r²SCAN gives BaMgPt2Zn (I-4m2, #119) an interband ε2 averaged over 800–2500 nm of 37.

r²SCAN predicts that La2MgSnN (P4/mmm, #123) has an interband ε2 averaged over 800–2500 nm of 11.

r²SCAN predicts that Sc3AuAl3Ge2 (P-62m, #189) has an interband ε2 averaged over 800–2500 nm of 28.

r²SCAN predicts that FePdAgAu (P4mm, #99) has an interband ε2 averaged over 800–2500 nm of 37.